Calculated properties

Task: estimate the rev-vdW-DF2 result for the reaction Co(EtCp)* → Co* + (EtCp)* on Al/Co-terminated CoAl(110) (remark: DFT didn't follow the whole path).
Answer: TS Co···C distance (bond cleavage) 3.07 Å, imaginary frequency of the transition state (magnitude, rigid slab) 114 cm^-1, q_Bader(ads) at the TS -1.31 e and ZPVE correction to the forward barrier height -0.08 eV

Q: What does rev-vdW-DF2 give for the reaction CoCp(CO)* → Co(Cp)* + CO* on Si-terminated CoSi2(111)?
A: The TS Co···C distance (bond cleavage) is 2.74 Å, the imaginary frequency of the transition state (magnitude, rigid slab) is 52 cm^-1, the q_Bader(ads) at the TS is -0.43 e and the ZPVE correction to the forward barrier height is -0.02 eV.